With DFT (PBEsol), we obtain for LiBa4Ta3O12 (space group No. 229) a median photon energy hν for optical transitions of 7.865 eV, a ν (Hill average) of 0.236, a polycrystalline longitudinal elastic wave velocity vl of 5.706 km s⁻¹, an isotropic aggregate VS of 3.355 km s⁻¹ and a Debye temperature derived from elastic moduli of 463.4 K. Calculations on cubic antiperovskite Ca3GeO (pressure: 2 GPa) with r2SCAN meta-GGA yield a median photon energy hν for optical transitions of 2.327 eV. Calculations on La3Cu3Sb4 (space group No. 220) (pressure: 2 GPa) with DFT (PBEsol) yield a median photon energy hν for optical transitions of 2.112 eV. With Hartree-Fock, we obtain for ordered AgCNTe0.75S0.25 (space group No. 6) ((001) biaxial strain, ε∥ = +4.5%, ε⊥ = 0) a median photon energy hν for optical transitions of 13.04 eV. With r2SCAN+D3(BJ), we obtain for PtN2O2 (space group R-3m) (+1.2% uniaxial strain along [1-100]) a median photon energy hν for optical transitions of 5.311 eV, a strain energy Es of 1.074 meV atom⁻¹ and a uniaxial stress (tension positive) of 2.343 GPa. Calculations on W3MoO12 (space group I4mm) (-2.4% uniaxial strain along [100]) with DFT (PBEsol) yield a median photon energy hν for optical transitions of 4.562 eV, a strain energy Es of 12.29 meV atom⁻¹ and a uniaxial stress (tension positive) of -11.55 GPa. With DFT (PBEsol), we obtain for ordered AlP0.4As0.6 (space group No. 119) (pressure: 4 GPa) a median photon energy hν for optical transitions of 4.592 eV. Calculations on CoCl3 (space group No. 148) with AK13 yield a median photon energy hν for optical transitions of 3.997 eV. Calculations on Ca2ZnWO6 (space group No. 87) with r2SCAN meta-GGA yield a median photon energy hν for optical transitions of 7.726 eV. Calculations on tetragonal YNbO4 with DFT (PBEsol) yield a median photon energy hν for optical transitions of 7.882 eV. With HSE06+BSE, we obtain for Al6PAs5 (space group R3) (on the lattice of Ga6PAs5) a median photon energy hν for optical transitions of 4.495 eV. Calculations on CuF3 (space group No. 12) ([010]–[001] shear strain: +4.5%) with SOGGA11-X (remark: doubtful: the result may have an error that comes from the set-up or the analysis) yield a median photon energy hν for optical transitions of 8.855 eV. With r2SCAN meta-GGA, we obtain for AgSnTlS3 (space group No. 63) (+0.8% isotropic strain within the (001) plane) a median photon energy hν for optical transitions of 3.632 eV, a strain energy Es of 0.441 meV atom⁻¹ and a mean biaxial stress (tension positive) of 0.427 GPa. Calculations on ZnTe (space group No. 136) ([110]–[001] shear strain: +3%) with Hartree-Fock yield a median photon energy hν for optical transitions of 11.51 eV. With r2SCAN meta-GGA, we obtain for MgTe (space group No. 136) (+1% axial strain in the [100] direction) a median photon energy hν for optical transitions of 5.646 eV, a strain energy Es of -0.009 meV atom⁻¹ and a uniaxial stress (tension positive) of 0.098 GPa. With DFT (PBEsol), we obtain for Bi2AlS4I (space group No. 12) (-2% isotropic strain within the (001) plane) a median photon energy hν for optical transitions of 3.800 eV, a strain energy Es of 5.391 meV atom⁻¹ and a mean biaxial stress (tension positive) of -1.680 GPa. With HSE06+BSE, we obtain for CdGaSiN3 (space group Cc) (on the lattice of ZnGaSiN3) a median photon energy hν for optical transitions of 8.410 eV. Calculations on ordered K0.5Na0.5Zn0.5Cd0.5Sb0.5As0.5 (space group No. 156) with DFT (PBEsol) yield a median photon energy hν for optical transitions of 2.541 eV. Calculations on ordered Hf0.75Zr0.25Se2 (space group No. 166) with BEEF-vdW yield a median photon energy hν for optical transitions of 2.713 eV. Calculations on Rn (space group No. 225) with HSE06+BSE yield a median photon energy hν for optical transitions of 7.505 eV. With v2-sregTM, we obtain for ordered Ga0.5Al0.5Sb0.5As0.5 (space group No. 25) a median photon energy hν for optical transitions of 3.714 eV. With HSE06 hybrid DFT, we obtain for CaZnCdSeO6 (space group R3) (on the lattice of CaZnCdTeO6) a median photon energy hν for optical transitions of 10.44 eV. Calculations on MgAl2SnO6 (space group No. 164) (pressure: 6 GPa) with SCAN+rVV10 yield a median photon energy hν for optical transitions of 10.61 eV. With r2SCAN meta-GGA, we obtain for ordered CdS0.8Se0.2 (space group No. 87) (+2% axial strain in the [001] direction) a median photon energy hν for optical transitions of 4.818 eV, a strain energy Es of 2.277 meV atom⁻¹ and a uniaxial stress (tension positive) of 1.877 GPa.